First-principles data

1. PdPtF5 (space group C2/c): DFT (r2SCAN) plasma frequency ωp 2.33 eV, Fermi velocity vF (rms) 5.35 ×10⁵ m/s, λ × ρ0 50.3 ×10⁻¹⁶ Ω m², lowest free-carrier plasma energy 0.14 eV, maximum plasma energy ħω_p 3.53 eV, electrical resistivity times electron mean free path (ρ·λ) for transport along the best axis 23.0 ×10⁻¹⁶ Ω m²
2. C16H20NiO10 (space group P-1): r2SCAN+rVV10 site-averaged Ni spin moment (incl. induced contributions) 2 μ_B